{"compound": "antiperovskite Fe3ZnC", "method": "LAK", "net moment [μB per atom]": 1.41}
{"compound": "SnGeO2S2", "space_group": "Cmmm", "system": "under an applied pressure of 16 GPa", "method": "revPBE+D3(BJ)", "volume [Å³ per atom]": 13.9}
{"compound": "GeSb2S4", "space_group": "I-4m2", "method": "LDA", "lowest optical phonon at the zone centre (negative if imaginary) [cm⁻¹]": -127.2}
{"compound": "Cs2PNO6", "space_group": "Pm", "system": "-1% biaxial strain in the (100) plane", "method": "PBEsol", "mean electron mass [electron masses]": 1.05}